When a surface Si atom (bonded to 4 Ni and Si, and to N of the adsorbate; level with the adsorbate-free surface's top heavy atom) beside intact adsorbed NO on pristine (010) facet of Pnma NiSi (smallest lattice constant b) (adsorption density 0.89 nm⁻²) is calculated with r²SCAN+rVV10 (remark: the thin slab distorts; the surface is metastable, as it has a lower form; at best metastable, as a reacted form is lower), the shortest Si-Ni bond distance is 2.26 Å, the length of the longest silicon–nickel bond is 2.37 Å, the Si-Si bond distance is 2.61 Å and the distance from surface Si to the bonded N atom of the adsorbate is 1.77 Å.